First-principles data

subsurface interstitial H under the Cu(100) surface, 1.7 H atoms/nm², most stable site 2.15 to 4.3 Å deep by r²SCAN+rVV10 on rescaled rev-vdW-DF2 geometries (remark: the same calculation in rev-vdW-DF2 missed its lab check on pure metals) → reaction energy ΔE for 1/2 H2(g) → absorbed H (ΔE < 0 exothermic) 0.40 eV, energy relative to adsorbed H 0.65 eV
Cl at a subsurface interstitial site of Al-terminated θ-CuAl2(001), 1.4 Cl atoms/nm², most stable site 2.15 to 4.3 Å deep by RPBE on rescaled rev-vdW-DF2 geometries (remark: the same calculation in rev-vdW-DF2 missed its lab check on pure metals; metastable, as a structure with a displaced host atom lies lower) → reaction energy for HCl(g) → Cl(absorbed) + ½ H2(g) (negative if exothermic) 2.73 eV, energy relative to adsorbed Cl 4.02 eV
subsurface interstitial H under the Al-terminated Al3Ta(110) surface, 1.4 H atoms/nm², most stable site up to 2.15 Å deep by BEEF-vdW on rescaled rev-vdW-DF2 geometries (remark: the same calculation in rev-vdW-DF2 missed its lab check on pure metals) → reaction energy ΔE for 1/2 H2(g) → absorbed H (ΔE < 0 exothermic) 0.65 eV, energy relative to adsorbed H 0.53 eV
Al/Sc-terminated Al3Sc(111) with P in a subsurface interstitial position, 1.1 P atoms/nm², most stable site 2.15 to 4.3 Å deep by rev-vdW-DF2 (remark: this method missed its lab check on pure metals; a host atom moved far off its site; metastable, as a structure with a displaced host atom lies over 1 eV lower) → incorporation energy of P with μ_P = E(PH3) − 3/2 E(H2) (gas-phase molecules, negative when exothermic) 0.97 eV, energy relative to adsorbed P 2.33 eV
subsurface interstitial O under the stepped Ru(10-15) surface, 1.0 O atoms/nm², most stable site up to 2.15 Å deep by RPBE on rescaled rev-vdW-DF2 geometries (remark: the same calculation in rev-vdW-DF2 missed its lab check on pure metals) → O incorporation energy referenced to gaseous H2O minus H2 (negative means exothermic) 2.49 eV, energy relative to adsorbed O 3.04 eV
nitrogen interstitial in the subsurface region of Pt(111), 2.1 N atoms/nm², most stable site 2.15 to 4.3 Å deep by r²SCAN+rVV10 on rescaled rev-vdW-DF2 geometries (remark: the same calculation in rev-vdW-DF2 missed its lab check on pure metals) → incorporation energy of N with μ_N = E(NH3) − 3/2 E(H2) (gas-phase molecules, negative when exothermic) 2.71 eV, energy relative to adsorbed N 1.62 eV
interstitial O in the subsurface of Si-terminated IrSi(011), axes b < a < c, 1.3 O atoms/nm², most stable site 2.15 to 4.3 Å deep by r²SCAN+rVV10 on rescaled rev-vdW-DF2 geometries (remark: the same calculation in rev-vdW-DF2 missed its lab check on pure metals; a whole plane shifted sideways, so it may depend on the slab's size) → O incorporation energy referenced to gaseous H2O minus H2 (negative means exothermic) 2.31 eV, energy relative to adsorbed O 2.29 eV
subsurface N interstitial at the Si-terminated (112) surface of tetragonal MoSi2, 1.2 N atoms/nm², most stable site 2.15 to 4.3 Å deep by RPBE on rescaled rev-vdW-DF2 geometries (remark: the same calculation in rev-vdW-DF2 missed its lab check on pure metals) → incorporation energy of N with μ_N = E(NH3) − 3/2 E(H2) (gas-phase molecules, negative when exothermic) 3.22 eV, energy relative to adsorbed N 2.93 eV
subsurface interstitial C under the Ir(100) surface, 1.7 C atoms/nm², most stable site 2.15 to 4.3 Å deep by rev-vdW-DF2 (remark: this method missed its lab check on pure metals; the real surface reconstructs, unlike this one) → absorption energy (μ_C = E(CH4) − 2 E(H2), gas-phase references, exothermic negative) 3.37 eV, energy relative to adsorbed C 2.47 eV
Ni/Si-terminated NiSi(111) with N in a subsurface interstitial position, axes b < a < c, 1.3 N atoms/nm², most stable site 2.15 to 4.3 Å deep by RPBE on rescaled rev-vdW-DF2 geometries (remark: the same calculation in rev-vdW-DF2 missed its lab check on pure metals) → incorporation energy of N with μ_N = E(NH3) − 3/2 E(H2) (gas-phase molecules, negative when exothermic) 2.50 eV, energy relative to adsorbed N 2.01 eV
fluorine interstitial in the subsurface region of Rh(111), 1.8 F atoms/nm², most stable site 2.15 to 4.3 Å deep by rev-vdW-DF2 (remark: this method missed its lab check on pure metals; metastable, as a structure with a displaced host atom lies lower) → reaction energy for HF(g) → F(absorbed) + ½ H2(g) (negative if exothermic) 5.24 eV, energy relative to adsorbed F 5.20 eV
subsurface interstitial F under the stepped Mo(321) surface, 1.8 F atoms/nm², most stable site up to 2.15 Å deep by rev-vdW-DF2 (remark: this method missed its lab check on pure metals; a host atom moved far off its site) → reaction energy for HF(g) → F(absorbed) + ½ H2(g) (negative if exothermic) 3.39 eV, energy relative to adsorbed F 5.35 eV
interstitial Cl in the subsurface of Si-terminated NiSi2(111), 2.0 Cl atoms/nm², most stable site 2.58 to 5.16 Å deep by BEEF-vdW on rescaled rev-vdW-DF2 geometries (remark: the same calculation in rev-vdW-DF2 missed its lab check on pure metals; a whole plane shifted sideways, so it may depend on the slab's size) → reaction energy for HCl(g) → Cl(absorbed) + ½ H2(g) (negative if exothermic) 5.39 eV, energy relative to adsorbed Cl 6.64 eV
subsurface interstitial F under the Si-terminated C54-TiSi2(111) surface, axes a < b < c, 1.5 F atoms/nm², most stable site 2.15 to 4.3 Å deep by r²SCAN+rVV10 on rescaled rev-vdW-DF2 geometries (remark: the same calculation in rev-vdW-DF2 missed its lab check on pure metals; the clean surface is partly reconstructed; a host atom moved far off its site) → reaction energy for HF(g) → F(absorbed) + ½ H2(g) (negative if exothermic) 1.77 eV, energy relative to adsorbed F 3.02 eV
subsurface interstitial B under the ferromagnetic Co(0001) surface, 2.1 B atoms/nm², most stable site up to 2.15 Å deep by rev-vdW-DF2 (remark: this method missed its lab check on pure metals) → incorporation energy of B with μ_B = E(BH3) − 3/2 E(H2) (gas-phase molecules, negative when exothermic) -0.55 eV, energy relative to adsorbed B -0.11 eV
silicon interstitial in the subsurface region of Ta(110), 1.6 Si atoms/nm², most stable site 2.15 to 4.3 Å deep by BEEF-vdW on rescaled rev-vdW-DF2 geometries (remark: the same calculation in rev-vdW-DF2 missed its lab check on pure metals; metastable, as a structure with a displaced host atom lies over 1 eV lower) → absorption energy (Si taken from solid Si, negative if exothermic) 2.41 eV, energy relative to adsorbed Si 3.06 eV
interstitial P in the subsurface of Si-terminated CoSi2(111), 2.0 P atoms/nm², most stable site 2.58 to 5.16 Å deep by BEEF-vdW on rescaled rev-vdW-DF2 geometries (remark: the same calculation in rev-vdW-DF2 missed its lab check on pure metals; the thin clean slab is slightly more stable with its upper planes slid; metastable, as a structure with a displaced host atom lies over 1 eV lower) → incorporation energy of P with μ_P = E(PH3) − 3/2 E(H2) (gas-phase molecules, negative when exothermic) 2.54 eV, energy relative to adsorbed P 3.08 eV
interstitial F in the subsurface of Si-terminated TaSi2(10-12), 1.0 F atoms/nm², most stable site up to 2.15 Å deep by rev-vdW-DF2 (remark: this method missed its lab check on pure metals; a host atom moved far off its site) → reaction energy for HF(g) → F(absorbed) + ½ H2(g) (negative if exothermic) 1.86 eV, energy relative to adsorbed F 3.06 eV
subsurface interstitial H under the Al/Ni-terminated NiAl(110) surface, 1.4 H atoms/nm², most stable site up to 2.15 Å deep by rev-vdW-DF2 (remark: this method missed its lab check on pure metals) → reaction energy ΔE for 1/2 H2(g) → absorbed H (ΔE < 0 exothermic) 0.57 eV, energy relative to adsorbed H 0.91 eV
interstitial Cl in the subsurface of Al-terminated RuAl(100), 1.4 Cl atoms/nm², most stable site 2.15 to 4.3 Å deep by RPBE on rescaled rev-vdW-DF2 geometries (remark: the same calculation in rev-vdW-DF2 missed its lab check on pure metals) → reaction energy for HCl(g) → Cl(absorbed) + ½ H2(g) (negative if exothermic) 5.97 eV, energy relative to adsorbed Cl 7.65 eV
Al/Co-terminated CoAl(110) with F in a subsurface interstitial position, 1.5 F atoms/nm², most stable site up to 2.15 Å deep by RPBE on rescaled rev-vdW-DF2 geometries (remark: the same calculation in rev-vdW-DF2 missed its lab check on pure metals) → reaction energy for HF(g) → F(absorbed) + ½ H2(g) (negative if exothermic) 3.50 eV, energy relative to adsorbed F 4.14 eV
subsurface interstitial S under the Al(111) surface, 2.0 S atoms/nm², most stable site up to 2.15 Å deep by BEEF-vdW on rescaled rev-vdW-DF2 geometries (remark: the same calculation in rev-vdW-DF2 missed its lab check on pure metals; a host atom moved far off its site) → S incorporation energy referenced to gaseous H2S minus H2 (negative means exothermic) 0.61 eV, energy relative to adsorbed S 2.39 eV
subsurface interstitial O under the Pd(100) surface, 1.6 O atoms/nm², most stable site up to 2.15 Å deep by rev-vdW-DF2 (remark: this method missed its lab check on pure metals) → O incorporation energy referenced to gaseous H2O minus H2 (negative means exothermic) 2.22 eV, energy relative to adsorbed O 1.29 eV
Al/Ir-terminated IrAl(110) with H in a subsurface interstitial position, 2.0 H atoms/nm², most stable site 2.15 to 4.3 Å deep by rev-vdW-DF2 (remark: this method missed its lab check on pure metals) → reaction energy ΔE for 1/2 H2(g) → absorbed H (ΔE < 0 exothermic) 1.29 eV, energy relative to adsorbed H 1.89 eV